r2SCAN predicts that monoclinic Ag2PtBa4 (C2/m) has a free-carrier plasma frequency of 2.30 eV, a Fermi-surface rms average of vF of 3.74 ×10⁵ m/s, a resistivity–mean free path product (ρλ) of 37.8 ×10⁻¹⁶ Ω m², a lowest plasma frequency ωp of 1.93 eV, a largest intraband plasma frequency of 2.59 eV and a figure of merit ρλ along the optimal transport axis of 30.3 ×10⁻¹⁶ Ω m².
r2SCAN predicts that tetragonal IrRh3Ti4 (P4/mmm) has a computed Eg (with SOC) of 0.00 eV.
r2SCAN gives orthorhombic sodium barium orthovanadate (Cmcm) a number of 5p electrons per barium atom in filled states of 5.9, a Ba 5p-band center vs. VBM (occupied states) of -10.15 eV, a number of 3d electrons per vanadium atom in filled states of 3.0, a V 3d-band center vs. VBM (occupied states) of -2.82 eV, a number of 2p electrons per oxygen atom in filled states of 5.0 and an O 2p-band center vs. VBM (occupied states) of -1.77 eV.
r2SCAN + SOC predicts that Sr5V3O12Br (P63/m) has a hole-band spin splitting of 0.00 meV, an α (VB spin splitting) of 0.00 eV Å, a conduction band spin-splitting energy of 0.00 meV and a conduction-band spin-splitting constant α of 0.00 eV Å.
r2SCAN predicts that rhombohedral TaScN2 (R3m) has an E_form of -1.8 eV/atom.
r2SCAN predicts that orthorhombic Nb4BiSe8 (Imm2) has a ρλ product along the least favorable axis of 154 ×10⁻¹⁶ Ω m² and a transport spin polarization Pt of 32 %.
r2SCAN predicts that orthorhombic Sc2CaSe3 (Immm) (remark: metallic, and in good metals electrons carry most of the heat) has a bulk-to-shear modulus ratio of 1.62, a longitudinal wave velocity of 5.40 km/s, a S-wave velocity VS of 3.14 km/s, an average sound velocity of 3.48 km/s, a θ_Debye of 370 K and a glass limit of κ_lat of 0.83 W/mK.
r2SCAN predicts that cubic PtGeSe (P213) has an elastic stiffness constant C11 of 271 GPa, an elastic stiffness constant C12 of 67.8 GPa and an elastic stiffness constant C44 of 66.2 GPa.